Calculated properties

Formula  Symmetry  Case  Method  Remark  Result
AuCu2Sn  P3m1  -  PBEsol  without LO-TO splitting  highest Γ-point phonon frequency 223 cm^-1
Cu2AgAl3O6  C2/m  -  r2SCAN  -  electron band mass 0.65 m_e
Zr3NbPd2  P4/mmm  -  PBEsol  -  K_0 143 GPa
VPt2Al  Fm-3m  -  PBEsol+DMFT  -  largest persistent d-electron local moment in the paramagnet 2.011 μB; largest instantaneous d-shell magnetic moment 2.553 μB
Li2GeSSe2  Imm2  -  PET-MAD-S 1.6 (machine-learned potential)  -  enthalpy of formation -0.92 eV/atom
Al5N2PAs2  R3m  P = 4 GPa  HSE06  -  computed energy gap 0.00 eV
La2Y2GePTe2  P2/m  -  r2SCAN  -  mean La–neighbor distance (6 nearest neighbors) 3.094 Å; mean Y–neighbor distance (6 nearest neighbors) 3.097 Å
BaCd2O3  Immm  -  MACE-MPA-0 (machine-learned potential)  -  lowest ω_opt(Γ) (< 0 if imaginary) -184.5 cm^-1
TiPtAuZn  I-4m2  -  mBEEF  -  computed energy gap 0.00 eV
NbOsSb  F-43m  -  PBEsol  -  computed smallest direct gap 1.498 eV
Mn2FePb  P4/mmm  -  r2SCAN  -  net spin moment 2.61 μB per atom
Rb4SeS5  Cm  -  r2SCAN  -  lowest ω_opt(Γ) (< 0 if imaginary) 45.40 cm^-1; mean electronic dielectric constant ε_∞ 3.727; static refractive index n(0) averaged over directions 1.930